With AM05, we obtain for Bi2Si3O9 (space group No. 176) (remark: doubtful: it includes the strain energy of another functional's geometry) a formation energy of -2.25 eV atom⁻¹.